According to GGA-PBEsol, Sr4Li4CuAg3O8 (Pm) has a conduction-band effective mass of 0.72 m₀. According to PBEsol+D3(BJ), the (100) surface of Al4PAs2Sb (I-42m) (11.5 Å film) has an electron affinity χ of 4.72 eV. At the r²SCAN level, a neutral Cu-on-Si antisite defect in tetragonal Cu<sub>2</sub>Zr<sub>2</sub>GeSiSb<sub>2</sub> (P-4m2, No. 115) (supercell of 32 atoms) shows a D(E) averaged from about 0.4 eV below to about 0.4 eV above E<sub>F</sub> of 0.259 states/eV per atom. At the GGA-PBEsol level, monoclinic Sn<sub>3</sub>InAu<sub>10</sub>Co<sub>2</sub> (Cm, No. 8) (remark: doubtful: the cell and its end members may not have kept one structure) shows an excess enthalpy over a mechanical mixture of Pm CoAu<sub>5</sub>In<sub>2</sub> and Pm CoAu<sub>5</sub>Sn<sub>2</sub> of 2.817 meV atom⁻¹. According to HSE, a (001)-oriented surface of orthorhombic Ni<sub>4</sub>Nb (Imma, No. 74) (12.2 Å thick) has a work function of 4.58 eV. At the HSE level, a (11-20)-oriented surface of hexagonal AlCuMg<sub>2</sub> (P6<sub>3</sub>/mmc, No. 194) (10.9 Å thick) shows a work function of 4.07 eV. According to r²SCAN, cubic SnAlTi<sub>6</sub>C<sub>2</sub> (Fm-3m, No. 225) has a polycrystalline transverse sound velocity of 3.856 km/s and a Debye temperature from elastic wave velocities of 522.0 K. According to MACE-MPA-0 (machine-learned potential), a (010)-oriented surface of orthorhombic Zn<sub>3</sub>Ir<sub>3</sub>Mg<sub>2</sub> (Amm2, No. 38) (17.8 Å thick) has a surface energy σ of 1.31 J/m2.